Computed values

When an oxygen vacancy close to the interface between amorphous Al2O3 and (-201) β-Ga2O3 (distance to interface 1 = 1.1 Å, in a-Al2O3, Al coordination number 3) is calculated with r2SCAN meta-GGA (remark: one site in one model; a metastable level in HSE06; not converged with the cell's size; a lower structure may be missing; the same calculation in HSE06 missed its lab check), the charge transition level (CTL) +2/+1 with the β-Ga2O3 VBM set to zero is 2.87 eV.